Simulation summary

Calculations on the (21-31) facet of hexagonal SrPd5 intermetallic (space group #191) with r2SCAN yield a WF of 4.17 eV.